First-principles data

[AM05] α-CsCl (Pm-3m), -0.75% biaxial strain in the (001) plane: E_strained − E_unstrained = 0.491 meV per atom, avg. in-plane stress (+ = tension) = -0.306 GPa
[Tersoff (force field)] SiGe (P3m1): incompressibility = 86 GPa
[PET-OMat-S (machine-learned potential)] Cu6FeGeS8 (F-43m), (001) in-plane biaxial strain of -1.6%: E_strained − E_unstrained = 2.090 meV per atom, avg. in-plane stress (+ = tension) = -1.136 GPa
[PBE] YSc2InN4 (I-4m2), (001) in-plane biaxial strain of -1%: calculated band gap = 0.77 eV